DFT results

| Compound | Space group | Method | Result |
|---|---|---|---|
| NbRhIrCu | F$\bar{4}$3m | DFT (r2SCAN) | Im ε$_{inter}$ at ħω = 3 eV 25; Im ε$_{inter}$ at ħω = 5 eV 10 |
| Pt$_{2}$Ge | I4/mmm | DFT (r2SCAN) | Im ε$_{inter}$ at ħω = 3 eV 11; Im ε$_{inter}$ at ħω = 5 eV 7.8 |
| Zr$_{3}$PdC | Cmcm | DFT (r2SCAN) | Im ε$_{inter}$ at ħω = 3 eV 9.2; Im ε$_{inter}$ at ħω = 5 eV 11 |
| Ni$_{3}$PtAl$_{4}$ | R3 | DFT (r2SCAN) | Im ε$_{inter}$ at ħω = 3 eV 16; Im ε$_{inter}$ at ħω = 5 eV 9.3 |
| Hf$_{2}$Pd$_{9}$In | P4/mmm | DFT (r2SCAN) | Im ε$_{inter}$ at ħω = 0.5 eV 23; Im ε$_{inter}$ at ħω = 0.75 eV 20; Im ε$_{inter}$ at ħω = 1 eV 15; Im ε$_{inter}$ at ħω = 1.25 eV 16; Im ε$_{inter}$ at ħω = 1.5 eV 23; Im ε$_{inter}$ at ħω = 2 eV 36 |
| FePt$_{2}$ | I4/mmm | DFT (r2SCAN) | Im ε$_{inter}$ at ħω = 0.5 eV 36; Im ε$_{inter}$ at ħω = 0.75 eV 36; Im ε$_{inter}$ at ħω = 1 eV 37; Im ε$_{inter}$ at ħω = 1.25 eV 35; Im ε$_{inter}$ at ħω = 1.5 eV 36; Im ε$_{inter}$ at ħω = 2 eV 27 |
| HfNbN | P4/nmm | DFT (r2SCAN) | Im ε$_{inter}$ at ħω = 0.5 eV 56; Im ε$_{inter}$ at ħω = 0.75 eV 45; Im ε$_{inter}$ at ħω = 1 eV 42; Im ε$_{inter}$ at ħω = 1.25 eV 44; Im ε$_{inter}$ at ħω = 1.5 eV 26; Im ε$_{inter}$ at ħω = 2 eV 12 |
| Hf$_{2}$Rh$_{3}$Ir$_{3}$ | Pmmm | DFT (r2SCAN) | Im ε$_{inter}$ at ħω = 0.5 eV 38; Im ε$_{inter}$ at ħω = 0.75 eV 37; Im ε$_{inter}$ at ħω = 1 eV 43; Im ε$_{inter}$ at ħω = 1.25 eV 43; Im ε$_{inter}$ at ħω = 1.5 eV 30; Im ε$_{inter}$ at ħω = 2 eV 21 |
| V$_{2}$RuB$_{2}$ | Cmmm | DFT (r2SCAN) | Im ε$_{inter}$ at ħω = 3 eV 26; Im ε$_{inter}$ at ħω = 5 eV 12 |
| NiAg$_{2}$Zn$_{3}$ | Cmmm | DFT (r2SCAN) | Im ε$_{inter}$ at ħω = 3 eV 11; Im ε$_{inter}$ at ħω = 5 eV 5.9 |
| tetragonal MgNiRuP2 | I-4m2, no. 119 | DFT (r2SCAN) | Im ε$_{inter}$ at ħω = 0.5 eV 50; Im ε$_{inter}$ at ħω = 0.75 eV 38; Im ε$_{inter}$ at ħω = 1 eV 33; Im ε$_{inter}$ at ħω = 1.25 eV 30; Im ε$_{inter}$ at ħω = 1.5 eV 23; Im ε$_{inter}$ at ħω = 2 eV 15 |
| Ca$_{2}$Cu$_{3}$AgAs$_{4}$ | P$\bar{4}$m2 | DFT (r2SCAN) | Im ε$_{inter}$ at ħω = 0.5 eV 44; Im ε$_{inter}$ at ħω = 0.75 eV 28; Im ε$_{inter}$ at ħω = 1 eV 15; Im ε$_{inter}$ at ħω = 1.25 eV 9.4; Im ε$_{inter}$ at ħω = 1.5 eV 6.5; Im ε$_{inter}$ at ħω = 2 eV 5.7 |